Simulation summary

Crystal; Space group; System; Functional; Remark; Substitution energy E_sub [eV]
GaPdRhTi; I-4m2, no. 119; Sn on the Ga site, substituted fraction x = 1/8; rMS-RPBEl; doubtful: it includes the strain energy of another functional's geometry; 0.73
Al3RhCa2; R-3m, no. 166; La on the Ca site, substituted fraction x = 1/8; HSE06; doubtful: it includes the strain energy of another functional's geometry; -0.40
GaHg2CuSe4; I-4, no. 82; Zn on the Ga site, substituted fraction x = 1/5; HSE06; doubtful: it includes the strain energy of another functional's geometry; 0.78
Ga7Ir2Sc; Fmmm, no. 69; Al on the Ga site (4-fold site), substituted fraction x = 1/21; PBEsol; -; -0.21